Calculations on an O atom (bonded to 1 In, 1 Ga and 1 Zn at 1.83 to 2.08 Å) in a-InGaZnO4 at a low density of 4.75 g/cm³ (undefected host, quenched structure no. 4) with r²SCAN with semicore states (remark: such values missed their lab check; a learned potential made the glass) yield a NQCC C_Q for ¹⁷O of -4.73 MHz.